DFT results

| crystal | case | method | remark | result |
|---|---|---|---|---|
| hydroxylated wz-ZnO(0001) (5.6 μ-OH nm⁻²) | surface O atom (bonded to Zn, and to Sn of the adsorbate; 0.6 Å above the adsorbate-free surface's top heavy atom) beside the adsorbed product of the step O-H* + SnI4 → O-SnI3* + HI, coverage 0.92 × 10¹⁴ cm⁻² | r2SCAN+rVV10 | the slab has an unscreened polarization field; the product may have lower forms | O–Zn bond length 1.93 Å; O–Sn bond length to the adsorbate 1.90 Å |
| Cu at the Σ3 (112)[1-10] symmetric tilt grain boundary in bcc Ta | one solute atom per 0.80 nm² | DFT (PBEsol) | only its sign in r2SCAN was checked against measurements | Rice-Wang change in work of separation per solute atom, solute at its most stable site on either fracture surface (negative if embrittling) -1.29 eV |
| bare Al(111) | ordered monolayer of the thiol C18H38S (R-SH → RS* + ½ H2, R = octadecyl), 4.15 molecules per nm², 2 per cell | r2SCAN+rVV10 on rev-vdW-DF2 geometries | not checked against measurements; a thicker slab binds a little more weakly | energy change per molecule on reaction of the gas with the uncoated surface (negative if energy is released) -2.55 eV |
| step MoO₂Cl₂* + Si* → MoO₂Cl* + SiCl* on Mo(321) with a preadsorbed Si coverage of 5.4 nm⁻² | periodic surface cell of 1.11 square nanometres | harmonic transition-state theory on optB88-vdW//rev-vdW-DF2 | the same calculation in rev-vdW-DF2 missed its lab check on clean surfaces' barriers; it may split as it lands; the barrier may be too low, as DFT didn't follow the whole path; may be too fast, as any rise to the separated fragments isn't counted | log₁₀(k1/s⁻¹), forward step, per site with θ = 1 for each adsorbed reactant, T = 200 °C 2.5; log₁₀(k1/s⁻¹), forward step, per site with θ = 1 for each adsorbed reactant, T = 300 °C 4.2; log₁₀(k1/s⁻¹), forward step, per site with θ = 1 for each adsorbed reactant, T = 400 °C 5.5 |
| clean β-Ga₂O₃(010) slab | ordered monolayer of the alcohol C18H38O (R-OH → RO* + H*, R = octadecyl, H* on a surface anion) | optB88-vdW on rev-vdW-DF2 geometries | not checked against measurements; the uncoated surface has a lower, rebuilt form; a small difference, which magnifies errors; at one density or more, includes a rearrangement of the surface | grafting energy per additional molecule between grafting densities of 1.46 and 2.91 nm⁻² (negative = favourable) -3.5 eV |
| wurtzite GaN | (Zn_Ga + Zn_Ga) complex, charge 0, spin 1, about Cs symmetry, nucleus: Ga with 4 N at 1.92 to 1.97 Å, 3.3 Å from the atom with the most spin | DD-PBE0 on HSE06 geometries | probably depends on the cell's size | ⁶⁹Ga nuclear quadrupole coupling eQV_zz/h -10.6 MHz; Voronoi atomic spin population ρ 0.000 electrons |
| excess Zr atom in non-crystalline Ni₅₅W₄₅ | optimized from starting points in the largest free-volume pockets, avg. over sites | DFT (r2SCAN) | a learned potential made the glass | QTAIM charge of Zr at the saddle point of the hop with the smallest migration barrier 1.47 e; QTAIM atomic volume of Zr at the saddle point of the hop with the smallest migration barrier 12.7 Å3; magnetic moment on Zr at the transition state for the lowest-energy-barrier hop 0 μ_B; distance from Zr to its nearest atom at the easiest hop's saddle 2.45 Å |
| gas-phase proton-transfer reaction SiF₄ + PH₃ → PH₂SiF₃ + HF | - | ωB97X-D3(BJ) | - | Si-P distance (new bond, first product) 2.21 Å; Mayer bond order (MBO) of the newly formed Si–P bond in the first product 1.12; q_Si (Hirshfeld, product 1) 0.52 e; new H–F bond length in the second product 0.93 Å; Mayer bond order of the new H-F bond in the second product 0.97 |
| diamond (C) | (V_C + V_C) complex, overall spin moment 1 μB when the defect charge is +1, 2 μB when it is 0 | r2SCAN + one-dimensional multiphonon theory with HSE06 coupling | the spin is unsure; a real capture probably passes through an excited state; from an extrapolated curve; other routes probably dominate; such values missed their lab check badly, and real capture can be far faster | hole capture cross section by direct multiphonon emission at room temperature for the defect in charge state 0 8.1e-20 cm² |
| W(NtBu)2(NMe2)2 adsorbed on a free monolayer of MoS2, with one top S in 16 missing | coverage 0.72 per nm², intact | r2SCAN+rVV10 | the gap nearly closes, so it's sensitive to the cell and method | sum of the net atomic Bader charges over the adsorbate 0.04 e; adsorbate-induced shift of the vacuum level -0.36 eV |
| HfF₄ (100) | ligand transfer F* + Al(CH3)3 → CH3* + AlF(CH3)2, which hands CH3 to a top Hf atom (originally bonded to 6 F; already with 1 CH3 in place of as many F), in-plane supercell area: 1.52 nm2 | RPBE//r2SCAN+rVV10 | not checked against measurements | adsorption energy of the reactant in the initial state, negative when bound 0.15 eV; energy change from the separated reactants to the products as adsorbed, desorption not included 0.09 eV; ΔE_rxn (separated reactants → separated products, lowest-energy surface configuration found) 0.64 eV |
| rutile O₂Ti | (Ga_Ti + Ga_Ti) complex, in the q = -2 charge state | DFT (r2SCAN) | such values missed their lab check | O 1s binding-energy shift from the defect-free crystal in the initial-state approximation (average of 2 atoms 1.3 Å from the defect center) -0.22 eV; O 1s binding-energy shift from the defect-free crystal in the initial-state approximation (average of 4 atoms 2.5 Å from the defect center) -0.01 eV; O 1s binding-energy shift from the defect-free crystal in the initial-state approximation (average of 4 atoms 3.2 Å from the defect center) -0.14 eV |